DFT results

compound & functional & result \\
\hline
film of t-HfO$_2$(101) on Bi$_2$Te$_2$S(0001) & r2SCAN+rVV10 with HSE06 band edges & valence band step from Bi$_2$Te$_2$S to HfO$_2$ -2.62 eV \\
film of Ag$_2$SiO$_3$(001) on AlP(110) & r2SCAN+rVV10 with HSE06 band edges & valence band step from AlP to Ag$_2$SiO$_3$ -0.12 eV; conduction band step from AlP to Ag$_2$SiO$_3$ -0.36 eV \\